Calculated properties

compound	system	theory	remark	core-level Ge 3d5/2 binding energy (from the vacuum level of the adsorbate-free surface, calibrated to one measured line) [eV]	core-level Ge 3d5/2 binding-energy shift (relative to the substrate's own line) [eV]	initial-state part of the Ge 3d5/2 shift (relative to the substrate's own line) [eV]	final-state (screening) part of the Ge 3d5/2 shift (relative to the substrate's own line) [eV]
bare Ge(100), with buckled dimers (p(2×2))	surface Ge atom (bonded to H and 3 Ge; 0.4 Å below the adsorbate-free surface's top heavy atom) beside the adsorbed product of the step NH3 → NH2* + H* (NH3 dissociates at a bond to H), coverage 0.78 per nm²	r2SCAN ΔSCF on r2SCAN+rVV10 geometries	a 3p hole stands in for the 3d one; the product may have lower forms	33.94	0.14	-0.03	0.17